First-principles data

## reaction Mo(CH2CHCH2)Cp(CO)2* → Mo(CH2CHCH2)Cp(CO)* + CO* on Mo(321) precovered with 10.8 H per nm², surface cell area 1.67 nm²
r²SCAN+rVV10//rev-vdW-DF2 results
remark: the same calculation in rev-vdW-DF2 missed its lab check on clean surfaces' barriers; the saddle has no imaginary mode on a rigid slab
TS energy vs. gas-phase reactant: -3.20 eV
transition-state energy relative to that on the clean surface, both referenced to the gas phase: 2.65 eV